{"formula": "clean (110) surface of tungsten", "case": "reaction Si(OH)(OtBu)3 → Si(OtBu)3* + OH* (Si(OH)(OtBu)3 = tris(tert-butoxy)(hydroxy)silane) at a full inhibitor layer of (dimethylamino)trimethylsilane (bound by SiMe3(NMe2) → SiC5H14N* + ½ H2; 2.0 per nm²), 1.48 nm² surface unit cell", "xc": "r2SCAN+rVV10", "remark": "an unconfirmed saddle; its electronic state is in doubt", "QTAIM charge of the reacting W atom at the transition state [e]": 0.29, "QTAIM charge of the reacting Si atom at the transition state [e]": 2.65, "QTAIM charge of the reacting O atom at the transition state [e]": -1.20}